{"formula": "Sc4InGeC2(11-20) surface", "sg": "P-6m2, no. 187", "case": "film 4.9 angstroms in thickness", "xc": "HSE12+SOC", "remark": "doubtful: it includes the strain energy of another functional's geometry", "E_surf [J/m²]": 1.6}
{"formula": "Ba2CaWO6", "sg": "Fm-3m", "case": "(110) surface, 5.9 Å film", "xc": "r2SCAN+rVV10", "E_surf [J/m²]": 1.2}
{"formula": "Ni3Fe", "sg": "P4/nmm", "case": "(100) surface, 7.3 Å film", "xc": "SOGGA", "remark": "doubtful: it includes the strain energy of another functional's geometry", "E_surf [J/m²]": 2.9}
{"formula": "ordered In0.25Ga0.5Al0.25P(11-20) surface", "sg": "P3m1, no. 156", "case": "film 3.9 angstroms in thickness", "xc": "HISS", "remark": "doubtful: it includes the strain energy of another functional's geometry", "E_surf [J/m²]": 0.6}
{"formula": "AgAl(110) surface", "sg": "P4/mmm, no. 123", "case": "film 10.1 angstroms in thickness", "xc": "MACE-MPA-0 (machine-learned potential)", "E_surf [J/m²]": 0.8}
{"formula": "La2AgCu(110) surface", "sg": "P4/mmm, no. 123", "case": "film 7.9 angstroms in thickness", "xc": "GGA-PBEsol", "E_surf [J/m²]": 0.9}
{"formula": "Mg5In", "sg": "Amm2", "case": "(100) surface, 9.7 Å film", "xc": "SevenNet-0 (machine-learned potential)", "E_surf [J/m²]": 0.5}
{"formula": "ordered CdSe0.6Te0.4(010) surface", "sg": "R3m, no. 160", "case": "film 8.8 angstroms in thickness", "xc": "SOGGA", "remark": "doubtful: it includes the strain energy of another functional's geometry", "E_surf [J/m²]": 0.3}